compound, symmetry, theory, mean distance from the Cd site to its 2 nearest neighbours [Å]
cadmium metaniobate, "C2/m, monoclinic", hybrid DFT (HSE06), 2.251